Computed values

LAK on r2SCAN geometries gives an In atom (bonded to 6 O at 2.05 to 2.30 Å) in amorphous In-Ga-Zn oxide (In:Ga:Zn = 2:3:1) (defect-free, quenched sample 4) (remark: such values missed their lab check, which had only other elements; a learned potential made the glass; the sign means little, as η is near 1) a quadrupole coupling C_Q of ¹¹⁵In of -213 MHz. LDA predicts that polar orthorhombic (Pca21) ZrO2 with Y on 12.5% of the cation sites and compensating vacancies on 3.12% of the O sites (clamped to the polar phase's (111) plane at 0% biaxial strain, in its own lowest orientation, one quasi-random Zr28Y4O62 cell) (remark: not checked against measurements; a more distorted form of the stress-free polar phase is lower) has an energy relative to the polar Pca21 film of 0.0 meV per formula unit. r2SCAN on r2SCAN+rVV10 geometries predicts that an Al atom (in C2H6Al; bonded to 2 C, and to O of the surface) of reacted AlMe3 (split into C2H7AlO (with OH from the slab, with no bond to the surface) and CH3 (on Si)) on dimer-reconstructed Si0.5Ge0.5(100) bearing OH on Si and H on Ge in all dimers, in an alternating left-right pattern along the row (coverage 0.82 × 10¹⁴ cm⁻²) (remark: one random arrangement of the alloy; other products may be lower) has a Bader charge of Al (ground state) of 2.31 e, a Bader charge of Al (with the core hole, counting its charge) of 2.40 e and an adsorbate's gain of Bader electrons with the core hole (which overstates the charge transfer) of 0.38. r2SCAN gives an O atom (bonded to 1 Ga and 2 Zn; to 1 Ga and 3 Zn without the defect; 3.26 Å from the defect) at interstitial H (charge -1; as H on metal; nearest metals Zn at 1.7 Å, Zn at 1.7 Å, Ga at 2.9 Å, Zn at 3.1 Å and Ga at 3.4 Å) in a-InGaZnO (In:Ga:Zn = 1:3:6) (remark: such values missed their lab check; a learned potential made the glass; usually not the lowest form at this charge) a quadrupole coupling C_Q of ¹⁷O of 4.79 MHz and a field-gradient asymmetry η of 0.72. r2SCAN predicts that an O atom (bonded to 1 In and 2 Ga; 2.78 Å from the defect) at interstitial H (charge +1; as a hydroxyl; nearest metals In at 2.6 Å, Ga at 2.7 Å, In at 2.7 Å, In at 2.9 Å and In at 3.0 Å) in amorphous In-Ga-Zn oxide (In:Ga:Zn = 3:1:1) (remark: not checked against measurements; a learned potential made the glass; without the cell's charged background, about 0.2 eV higher per unit of positive charge; with the core hole its sign may differ) has an initial-state O 1s binding-energy shift (relative to its element's mean in the defect-free film) of 0.99 eV and an initial-state O 1s binding-energy shift (relative to the same atom without the defect) of 0.22 eV. DD-r2SCAN + one-dimensional multiphonon theory with HSE06 coupling gives a defect pair of Hf-site W and a H interstitial defect (W_Hf–H_i) in monoclinic HfO2 (P21/c) (spin state with total moment 2 μB for defect charge -1 and 1 μB for defect charge -2, metastable form of the defect at charge -1) (remark: such values missed their lab check badly, and real capture can be far faster) a direct multiphonon capture cross-section at 300 K (electron capture at charge -1) of 1.5e-17 cm². rev-vdW-DF2 predicts that the band of the bend of OH bonded to Si (mixed with the Si-O stretch of OH bonded to Si; motion of the slab's own bonds; the higher in wavenumber of 2 such; one mode per cell) at the reacting site after the step O-H* + HfCl4 → O-HfCl3* + HCl on a-SiO2 terminated by OH at an areal density of 4.1 nm⁻² (simulation cell of 1.5 nm²) (remark: not checked against measurements; one small patch, and a learned potential made the glass; the product may have lower forms) has an infrared intensity (per cell, field normal to the surface) of 21 km/mol. r2SCAN+rVV10 gives a single Cu adatom on Ag(111) under 1.5% of biaxial tension a distance to the nearest Ag atom (at the easiest hop's saddle) of 2.46 Å, a height above the clean surface's outermost atom (at the easiest hop's saddle) of 1.80 Å, a Bader charge (at the easiest hop's saddle) of 0.04 e and a magnitude of its Hirshfeld spin moment (at the easiest hop's saddle) of 0.00 μB. optB86b-vdW gives a bilayer of H-WSTe (S-W-Te from the bottom) in AbA BaB stacking (sites lettered from the bottom, anions in capitals) (remark: not checked against measurements; rough, as the gap is nearly or fully closed) a computed band gap of 0.08 eV. r2SCAN gives Ru-for-Al substitution at the CSL interface of Al3Sc(111) and WC-type TaN(0001) (N-terminated) (Γ = 1/0.87 atoms/nm², 1:4 interface supercell, twisted by 0°, TaN lattice strained -1.6% and -1.6%) (remark: this method missed its lab check; an idealized interface, with no sites tried inside the TaN; the conductor would break within itself first; the fracture surfaces are metastable) a Rice-Wang change in the work of separation per solute atom (negative if embrittling) (solute on the Al3Sc fracture surface) of 0.64 eV and a change in the work of separation per area (solute on the Al3Sc fracture surface) of 0.12 J/m². harmonic transition-state theory on RPBE//rev-vdW-DF2 predicts that the reaction CH2NH2* → CH2NH* + H* on Pt(111) has a log10 of the forward rate constant in s⁻¹ (200 °C) of 0.9, a log10 of the forward rate constant in s⁻¹ (300 °C) of 3.1, a log10 of the forward rate constant in s⁻¹ (400 °C) of 4.6 and a log10 of the backward rate constant in s⁻¹ (300 °C, per site at unit coverages) of 6.7. r2SCAN with half a core hole predicts that an O atom (neighbours Zn at 1.92 Å (which has 4 O), Zn at 1.98 Å (4 O), Zn at 2.01 Å (4 O), In at 2.25 Å (5 O)) in a-In-Zn-O (cation ratio In:Zn = 1:5) (no defects, quench #1, broadening = 1 eV, energy calibrated to expt. ZnO peak) (remark: such values missed their lab check; a learned potential made the glass) has an onset of the O K-edge absorption (where the cross-section reaches 0.25 Mb) of 531.65 eV, a centroid of the O K-edge absorption (over 528 to 548 eV) of 538.60 eV, a peak energy of the O K-edge absorption (1st of 3 peaks) of 533.5 eV, a peak energy of the O K-edge absorption (2nd of 3 peaks) of 537.0 eV and a peak energy of the O K-edge absorption (3rd of 3 peaks) of 547.1 eV. DD-PBE0 + transition-state theory with r2SCAN prefactors gives an interstitial H2 molecule in amorphous Ga-Zn oxide (Ga:Zn = 2:1) (mean over sites beside voids) (remark: a learned potential made the glass; not checked against measurements) a log10 of the lowest-barrier hop's rate per second (charge 0, H2 moves to another place, at 100 °C) of 1.9, a log10 of the lowest-barrier hop's rate per second (charge 0, H2 moves to another place, at 250 °C) of 4.8 and a log10 of the lowest-barrier hop's rate per second (charge 0, H2 moves to another place, at 400 °C) of 6.3. HSE06-D3(BJ)//r2SCAN+rVV10 predicts that the ligand transfer F* + SiHCl3 → Cl* + SiHFCl2, which hands Cl to a top Zn atom (originally bonded to 4 F and 1 O) on fluorinated wurtzite ZnO(10-10), with 11.9 F per nm² (1.34 nm² cell) (remark: not checked against measurements; the surface is metastable, as it has a lower form) has an adsorption energy before reaction (negative if bound) of -0.55 eV. LDA on r2SCAN+rVV10 geometries gives a free-standing (111) film of 6 cation layers cut from polar orthorhombic (Pca21) HfO2 (polar axis c, with 1 × (OH⁻ added on the positive face and H⁺ added on the negative face), doped with 2 La for Hf and 1 O vacancy per 45 Å² cell, dopants in the outermost cation layer at the polarization's negative face) (remark: the same calculation in r2SCAN+rVV10 missed its lab check; includes a lasting rearrangement of the host) a segregation energy from the film's middle (negative if favorable) of -1.051 eV per La. RPBE//rev-vdW-DF2 predicts that HCOOH* dissociating to HCO* + OH* on Ru(10-15) carrying 1.8 preadsorbed ethylbenzene per square nanometre (1.69 nm² cell, PhEt: ethylbenzene) (remark: not checked against measurements; an adsorbed state may be short-lived) has a reaction energy (each species adsorbed separately) of -0.84 eV. transition-state theory on RPBE//r2SCAN+rVV10 gives the etch step *InF + HF(g) → *InF-F + H (on 1 P), where F is shared with In (HF splitting its H-F bond; once the site has reacted with 1 HF) on bare InP(110) (1.47 nm² cell) (remark: not checked against measurements; a barrierless path may exist; a higher saddle may lie on the way; a lower path may exist) a log10 of the rate of crossing the barrier in s⁻¹ (from the gas at 1 Torr, per free site, 600 °C) of 3.8, a log10 of the rate constant of crossing the barrier in s⁻¹ (from the adsorbed state, 25 °C) of 4.7, a log10 of the rate constant of crossing the barrier in s⁻¹ (from the adsorbed state, 250 °C) of 8.5 and a log10 of the rate constant of crossing the barrier in s⁻¹ (from the adsorbed state, 600 °C) of 10.6. PBE0-D3(BJ)//ωB97X-D3(BJ) gives the reactant complex of the gas-phase oxidative addition IrH(CO)3 + CH3CH2I → IrH(C2H5)I(CO)3 (singlet) (remark: not checked against measurements) an enthalpy at 298 K relative to the separated reactants of -43.8 kJ/mol. ωB97M-V/SMD//B3LYP-D4 predicts that aqueous Si–N hydrolysis of the Si(OH)3-NHSiH3 cluster model of SiN_x with water as the attacking species (model with 4 extra explicit waters, reacting associatively in pure water) (remark: this method missed its lab check; ωB97M-V's Si-N barriers are far below those from measured etch rates) has a gas-phase electronic part of the Gibbs energy barrier at 25 °C of 1.5 kJ/mol, a continuum solvation part of the Gibbs energy barrier at 25 °C of 17.1 kJ/mol, a zero-point part of the Gibbs energy barrier at 25 °C of 12.4 kJ/mol, a thermal enthalpy part of the Gibbs energy barrier at 25 °C of -7.0 kJ/mol and an entropic (-TΔS) part of the Gibbs energy barrier at 25 °C of 64.0 kJ/mol. PBEsol (partly with r2SCAN force constants) + T-matrix and Boltzmann transport gives a substitutional W impurity (WC) in cubic diamond (C) (charge state +2, off-center W, free-carrier scattering neglected, defect concentration 1×10²⁰ cm⁻³) (remark: the same calculation in r2SCAN missed its lab check on dopants that give free carriers; from a small supercell, whose images affect the defect strongly) a mean phonon-defect scattering rate (4 THz) of 39 ns⁻¹, a mean phonon-defect scattering rate (6 THz) of 1200 ns⁻¹, a mean phonon-defect scattering rate (8 THz) of 150 ns⁻¹, a mean phonon-defect scattering rate (12 THz) of 96 ns⁻¹, a mean phonon-defect scattering rate (16 THz) of 190 ns⁻¹ and a mean phonon-defect scattering rate (24 THz) of 180 ns⁻¹. PBEsol (partly with r2SCAN force constants) + T-matrix and Boltzmann transport predicts that Si-site Pb (PbSi) in β-Si3N4 (neutral defects, 1 × 10²⁰ cm⁻³, directionally averaged) (remark: the same calculation in r2SCAN missed its lab check; this method makes the pure crystal's conductivity far too high) has an added thermal resistivity at 300 K of 16 m K/kW. RPBE//rev-vdW-DF2 gives acac dissociation from adsorbed Al(acac)(CH3) to Al(CH3)* + acac* on Rh(100) (acac: acetylacetonate) (remark: this method puts whole depositions too far uphill) a reaction energy (each species adsorbed separately) of 0.39 eV. HSE06 predicts that In on Ga's site next to Mn on Ga's site in wurtzite GaN (P63mc) (charge +2, spin 1, about C1 symmetry, nucleus: In with 4 N at 2.08 to 2.18 Å, part of the defect, 3.25 Å from the atom with the most spin) has a quadrupole coupling eQVzz/h of ¹¹⁵In of 220 MHz, a field-gradient asymmetry η of 0.19, a net spin on the atom (in its Voronoi cell) of 0.008 electrons, a net s spin on the atom (in its PAW sphere) of 0.004 electrons and a net p spin on the atom (in its PAW sphere) of 0.007 electrons. LAK on r2SCAN geometries gives an O atom (bonded to 2 In and 1 Ga; 2.74 Å from the defect) at an O vacancy holding one H (charge -1; as H on metal; the missing O was bonded to 2 In and 2 Ga; nearest metals Ga at 1.7 Å, Ga at 1.9 Å, In at 2.9 Å, In at 3.4 Å and In at 3.4 Å) in amorphous In-Ga-Zn oxide (In:Ga:Zn = 3:2:1) (remark: such values missed their lab check; a learned potential made the glass; it may ionize in a larger cell; metals trap two of the electrons, and in HSE06 such forms are almost never as stable as charge +1; includes a lasting rearrangement of the glass) a quadrupole coupling C_Q of ¹⁷O of 5.30 MHz.